Computed values

rev-vdW-DF2 gives H2 adsorbed on Si-terminated tetragonal MoSi2(112) a H-H bond length within the adsorbate of 0.75 Å.
rev-vdW-DF2 gives H2 on Al-terminated theta-phase CuAl2(001) with a preadsorbed chlorine density of 9.6 × 10¹⁴ atoms/cm² (supercell area of 1.46 nm²) (remark: the surface itself rearranges; the layer has a lower arrangement that the search missed; may include a further rebuilding of the surface) a H-H bond length within the adsorbate of 0.75 Å.
rev-vdW-DF2 predicts that H2 on H-precovered Rh(211) (15.0 H/nm²) (supercell area of 1.07 nm²) (remark: a pose with a barely broken bond is lower; an adsorbed state may be short-lived; only a state on top of the layer, and a chemisorbed one may have been missed; it may split as it lands) has a H-H bond length within the adsorbate of 0.75 Å.